DFT results

r2SCAN predicts that W at the Σ5 (310)[001] symmetric tilt grain boundary in fcc Rh (substituting for Rh, 1.09 solute atoms per nm²) has a min. W-Rh interatomic distance, d_min of 2.61 Å, a Bader charge on the tungsten solute of 1.21 e and an expansion normal to the boundary relative to the clean boundary of 0.01 Å.